DFT results

formula	system	method	remark	segregation energy from the fifth atomic layer to the second atomic layer (negative if favourable) [eV]
clean GaN(11-20)	neutral O atom on N's site, 1.14 nm² cell	r²SCAN+rVV10	this method missed its lab check; may include the trapping of the dopant's carrier; the dopant has lost some of that site's bonds	-0.80